compound & case & method & remark & result \\
\hline
intact Si-Si bond near the interface of SiO2 atop strain-relaxed Si0.25Ge0.75(001) & 0.7 Å into the Si0.25Ge0.75 from interface 2, total charge 0, reaction: Si-Si + H2O → Si-OH + H-Si & RPBE + transition-state theory with a kT/h prefactor & one path at one site in one model; the bonds that change differ from those named; the reactants have a lower arrangement; not checked against measurements & log10(k_forward [s⁻¹]), ZPE included, at 125 °C -6.0; log10(k_forward [s⁻¹]), ZPE included, at 400 °C 2.0 \\
near-interface V_O for SiO2 on the polar c-plane faces of 4H-SiC & 3.5 Å into the amorphous SiO2 from interface 1, the Si face, (0001), of 4H-SiC against SiO2, total charge 0, reaction: Si-Si + HF → Si-F + H-Si & r2SCAN + transition-state theory with a kT/h prefactor & one path at one site in one model; only one step of a longer route, starting from an intermediate; not checked against measurements & log10(k_forward [s⁻¹]), ZPE included, at 125 °C 5.6; log10(k_forward [s⁻¹]), ZPE included, at 400 °C 8.8; log10 of the ZPE-corrected reverse rate constant in s⁻¹ at 125 °C -27.1; log10 of the ZPE-corrected reverse rate constant in s⁻¹ at 400 °C -10.5 \\